compound & case & method & remark & distance between the projectile and the closest atom at time 35.3 fs [Å] & distance between the projectile and the closest atom at time 52.4 fs [Å] & distance between the projectile and the closest atom at time 123.2 fs [Å] & distance between the projectile and the closest atom at time 206.6 fs [Å] & distance between the projectile and the closest atom at time 290.3 fs [Å] & distance between the projectile and the closest atom at time 374.3 fs [Å] \\
\hline
clean Si(100)-p(2×2) asymmetric-dimer surface after addition of 10.2 Cl/nm² & one impact of a neutral 50 eV Ar atom, θ_i = 0°, aim point 0.1 Å off the centre of the largest gap between the top atoms, impact parameters 0.29 Å to Cl (1.1 Å below the top) and 0.60 Å to Si (3.0 Å below the top), T = 0 K, depth zero at the host's topmost atom and positive inward & r²SCAN molecular dynamics & one trajectory, not a mean & 3.03 & 2.48 & 2.94 & 3.62 & 3.89 & 3.82 \\